Calculated properties

When Hg3Sb2O2F8 [P-1] is calculated with an independent-particle absorption spectrum (r2SCAN+rVV10, shifted to HSE06's gap), the birefringence at 589 nm is 3.051, the refractive index at 589 nm is 3.15 and the theoretical optical absorption edge minus bandgap is 0.01 eV. We ran an independent-particle absorption spectrum (r2SCAN+rVV10, shifted to HSE06's gap) on Cd$_{2}$Br$_{5}$CN [#8] and found that its birefringence at 589 nm is 1.084, its refractive index at 589 nm is 2.10 and its theoretical optical absorption edge minus bandgap is 0.44 eV. When TcMg$_{2}$LiN$_{4}$ [#62] is calculated with an independent-particle absorption spectrum (r2SCAN, shifted to HSE06's gap), the birefringence at 589 nm is 0.058, the refractive index at 589 nm is 2.57 and the theoretical optical absorption edge minus bandgap is 0.02 eV. When NaCuCO3 [Pnma] is calculated with an independent-particle absorption spectrum (r2SCAN+rVV10, shifted to HSE06's gap), the birefringence at 589 nm is 0.297, the refractive index at 589 nm is 1.91 and the theoretical optical absorption edge minus bandgap is 0.39 eV. We ran an independent-particle absorption spectrum (r2SCAN+rVV10, shifted to HSE06's gap) on SnBaTeS [#99] and found that its birefringence at 589 nm is 0.508 and its theoretical optical absorption edge minus bandgap is 0.13 eV. When monoclinic Cu2SiS3 [Cc] is calculated with an independent-particle absorption spectrum (r2SCAN+rVV10, shifted to HSE06's gap), the birefringence at 589 nm is 0.099, the refractive index at 589 nm is 2.91 and the theoretical optical absorption edge minus bandgap is 0.12 eV. We ran an independent-particle absorption spectrum (r2SCAN+rVV10, shifted to HSE06's gap) on SrLi$_{4}$Sb$_{2}$ [#166] and found that its birefringence at 589 nm is 0.292, its refractive index at 589 nm is 3.52 and its theoretical optical absorption edge minus bandgap is 1.16 eV. We ran an independent-particle absorption spectrum (r2SCAN, shifted to HSE06's gap) on WSnO$_{3}$F$_{2}$ [#1] and found that its birefringence at 589 nm is 0.162, its refractive index at 589 nm is 2.10 and its theoretical optical absorption edge minus bandgap is 0.49 eV. When chalcopyrite zinc tin arsenide [#122] is calculated with an independent-particle absorption spectrum (r2SCAN+rVV10, shifted to HSE06's gap), the birefringence at 589 nm is 0.028, the refractive index at 589 nm is 4.35 and the theoretical optical absorption edge minus bandgap is 0.06 eV. When CdMgRb$_{2}$Sb$_{2}$ [#187] is calculated with an independent-particle absorption spectrum (r2SCAN+rVV10, shifted to HSE06's gap), the birefringence at 589 nm is 0.736, the refractive index at 589 nm is 3.19 and the theoretical optical absorption edge minus bandgap is 0.01 eV. We ran an independent-particle absorption spectrum (r2SCAN, shifted to HSE06's gap) on cubic strontium titanate and found that its birefringence at 589 nm is 0.000, its refractive index at 589 nm is 2.32 and its theoretical optical absorption edge minus bandgap is 0.39 eV. As measured, SrTiO3 (Pm-3m) has a refractive index of 2.409 (single crystal, at 589 nm). As measured, SrTiO3 (phase not stated) has a size of the birefringence of 0.001 (single crystal, 99% 18O-substituted, ferroelectric, approximate low-temperature maximum, zero field, rotating analyzer). When pyrochlore cadmium pyroniobate is calculated with an independent-particle absorption spectrum (r2SCAN, shifted to HSE06's gap), the birefringence at 589 nm is 0.000, the refractive index at 589 nm is 2.37 and the theoretical optical absorption edge minus bandgap is 0.52 eV. We ran an independent-particle absorption spectrum (r2SCAN+rVV10, shifted to HSE06's gap) on mixed-valence perovskite AuCsI$_{3}$ (remark: on HSE06's gap) and found that its birefringence at 589 nm is 1.470 and its refractive index at 589 nm is 1.40. When triazine-based graphitic carbon nitride [#187] is calculated with an independent-particle absorption spectrum (r2SCAN+rVV10, shifted to HSE06's gap), the birefringence at 589 nm is 0.769, the refractive index at 589 nm is 2.19 and the theoretical optical absorption edge minus bandgap is 0.27 eV. We ran an independent-particle absorption spectrum (r2SCAN+rVV10, shifted to HSE06's gap) on Sn$_{3}$S$_{2}$Br$_{2}$ [#12] and found that its birefringence at 589 nm is 0.525, its refractive index at 589 nm is 3.55 and its theoretical optical absorption edge minus bandgap is 0.46 eV. We ran an independent-particle absorption spectrum (r2SCAN+rVV10, shifted to HSE06's gap) on cesium hexachloroselenate [#225] and found that its birefringence at 589 nm is 0.000, its refractive index at 589 nm is 2.18 and its theoretical optical absorption edge minus bandgap is 0.22 eV. We ran an independent-particle absorption spectrum (r2SCAN+rVV10, shifted to HSE06's gap) on Cs$_{2}$SiAs$_{2}$ [#72] and found that its birefringence at 589 nm is 0.527, its refractive index at 589 nm is 2.75 and its theoretical optical absorption edge minus bandgap is 0.49 eV. We ran an independent-particle absorption spectrum (r2SCAN+rVV10, shifted to HSE06's gap) on WSi$_{2}$P$_{4}$ [#194] and found that its birefringence at 589 nm is 0.140, its refractive index at 589 nm is 3.71 and its theoretical optical absorption edge minus bandgap is 0.00 eV. When Cu$_{3}$Na$_{3}$As$_{2}$ [#166] is calculated with an independent-particle absorption spectrum (r2SCAN+rVV10, shifted to HSE06's gap), the birefringence at 589 nm is 1.428, the refractive index at 589 nm is 4.48 and the theoretical optical absorption edge minus bandgap is 0.29 eV. When Mo$_{3}$Ga$_{4}$Zn$_{4}$O$_{16}$ [#186] is calculated with an independent-particle absorption spectrum (r2SCAN, shifted to HSE06's gap), the birefringence at 589 nm is 0.327, the refractive index at 589 nm is 2.40 and the theoretical optical absorption edge minus bandgap is 0.01 eV. We ran an independent-particle absorption spectrum (r2SCAN+rVV10, shifted to HSE06's gap) on Hg3Ta2O2F8 [P-1] and found that its birefringence at 589 nm is 1.779, its refractive index at 589 nm is 2.59 and its theoretical optical absorption edge minus bandgap is 0.03 eV. We ran an independent-particle absorption spectrum (r2SCAN+rVV10, shifted to HSE06's gap) on Sn$_{17}$In$_{2}$ [#1] and found that its birefringence at 589 nm is 0.628, its refractive index at 589 nm is 4.67 and its theoretical optical absorption edge minus bandgap is 0.16 eV. When karrooite (MgTi2O5) [Cmcm] is calculated with an independent-particle absorption spectrum (r2SCAN, shifted to HSE06's gap), the birefringence at 589 nm is 0.100, the refractive index at 589 nm is 2.15 and the theoretical optical absorption edge minus bandgap is 0.14 eV. In experiments on MgTi2O5 (Cmcm), the refractive index is 2.19 (at 589 nm, middle principal value). We ran an independent-particle absorption spectrum (r2SCAN, shifted to HSE06's gap) on Li4SiS4 [Pnma] and found that its birefringence at 589 nm is 0.043, its refractive index at 589 nm is 2.06 and its theoretical optical absorption edge minus bandgap is 0.53 eV. When Mg$_{2}$SrN$_{2}$ [#164] is calculated with an independent-particle absorption spectrum (r2SCAN, shifted to HSE06's gap), the birefringence at 589 nm is 0.089, the refractive index at 589 nm is 2.37 and the theoretical optical absorption edge minus bandgap is 0.02 eV. When K2Te2 [P-62m] is calculated with an independent-particle absorption spectrum (r2SCAN+rVV10, shifted to HSE06's gap), the birefringence at 589 nm is 1.208, the refractive index at 589 nm is 2.40 and the theoretical optical absorption edge minus bandgap is 2.01 eV.